Computed values

Crystal, Symmetry, Case, Method, Remark, Result
Nb2CGe, R-3m, on the lattice of Nb2CSi, DFT (PBE), -, average DOS within approximately ±0.2 eV of the Fermi level 0.606 states/eV per atom; average electron speed at the Fermi level 5.126 10⁵ m/s
HfMoN2, P-6m2, +2.4% biaxial strain in the (11-20) plane, DFT (PBEsol), -, average DOS within approximately ±0.2 eV of the Fermi level 0.387 states/eV per atom
SrHfNi2Sb2, R3m, -, MS2, -, average DOS within approximately ±0.2 eV of the Fermi level 0.243 states/eV per atom
ZrTiSb2Br2, -, two-dimensional structure, DFT (PBEsol), doubtful, average DOS within approximately ±0.2 eV of the Fermi level 0.649 states/eV per atom
Co2Ag3Ru, P2/m, -, DFT (PBEsol), -, average DOS within approximately ±0.2 eV of the Fermi level 1.078 states/eV per atom; spin polarization near the Fermi level -55.51 %; largest atomic spin magnetic moment 1.634 μB
Ag2PdSn, Pm, -, DFT (PBEsol), -, average DOS within approximately ±0.2 eV of the Fermi level 0.388 states/eV per atom
Al2NP, P-3m1, -, LDA (VWN), -, average DOS within approximately ±0.2 eV of the Fermi level 0.301 states/eV per atom; average electron speed at the Fermi level 9.756 10⁵ m/s
Ga2AlN2Sb, P3m1, -, r2SCAN meta-GGA, doubtful, average DOS within approximately ±0.2 eV of the Fermi level 0.223 states/eV per atom
Ga2PBi, R3m, -, PBE+D3, -, average DOS within approximately ±0.2 eV of the Fermi level 0.165 states/eV per atom; average electron speed at the Fermi level 4.406 10⁵ m/s
ζ′-Au5Sn, -, -0.75% biaxial strain in the (0001) plane, r2SCAN meta-GGA, -, average DOS within approximately ±0.2 eV of the Fermi level 0.244 states/eV per atom
ordered Sn0.5Ge0.5, F-43m, -, rSCAN, doubtful, average DOS within approximately ±0.2 eV of the Fermi level 0.014 states/eV per atom
TiIrO3, R3c, at 5 GPa, revPBE, -, average DOS within approximately ±0.2 eV of the Fermi level 0.614 states/eV per atom; spin polarization near the Fermi level 66.01 %; largest atomic spin magnetic moment 0.521 μB
WHfO4, I-4m2, at 5 GPa, DFT (PBEsol), -, average DOS within approximately ±0.2 eV of the Fermi level 0.362 states/eV per atom
AuCu3-type ScIn3, -, on the lattice of YIn3, DFT (PBE), -, average DOS within approximately ±0.2 eV of the Fermi level 0.520 states/eV per atom
Li2MgSb, P63/mmc, -, LDA (VWN), -, average DOS within approximately ±0.2 eV of the Fermi level 0.459 states/eV per atom
alpha-NiS, -, -, LDA+SOC, -, average DOS within approximately ±0.2 eV of the Fermi level 0.665 states/eV per atom; average electron speed at the Fermi level 3.400 10⁵ m/s